The (001) surface of Ta3Mo8N18 (Amm2) was studied in r2SCAN meta-GGA, where its γ_surf equals 2.38 J m⁻². FeCo2B3 (Pnma) was studied in r2SCAN meta-GGA (remark: the magnetic order is undecided), where its largest site-resolved magnetic moment equals 1.56 μB, its spontaneous magnetization equals 0.31 T, its absolute value of the spin polarization at E_F equals 47 % and its energy gain of the FM state over the most stable alternative spin configuration equals 2 meV per magnetic atom. LiGaAl2O2N2 (P2_1) was studied in HSE06 hybrid DFT, where its calculated min. direct gap equals 4.80 eV, its calculated electronic band gap E_g with SOC included equals 4.80 eV, its D_calc equals 3.78 g cm⁻³ and its energy relative to competing phases equals 33 meV per atom. Within r2SCAN meta-GGA, Fe3Ge (Pm-3m) is found to have a D_calc of 8.11 g cm⁻³, an energy relative to competing phases of -17 meV per atom, a cohesion energy of 4.54 eV atom⁻¹ and a total density of states (TDOS) at E_F of 0.35 per eV per atom.